- amorphous NbN with one added Zr atom, initially placed in the largest voids and relaxed, averaged over sites: r²SCAN (remark: a learned potential made the glass) net Bader charge on Zr in the relaxed resting position 1.87 e, volume assigned to zirconium at rest by Bader partitioning of the charge density 11.8 Å3, magnetic moment of Zr at rest 0 Bohr magnetons, d_min(Zr–X) at rest, X = any neighbouring atom 2.16 Å
- Zr_i in a-SiN:H ([H] = 20 at.%), charge state +1, ground-state site in each structural model, averaged over models: r²SCAN (remark: the glass is a bond-switching model; the guest binds to a flaw of the glass in some cells) electrons lost by Zr according to Bader charge analysis 2.00 e, spin moment of the whole cell (N↑ − N↓) 1 Bohr magnetons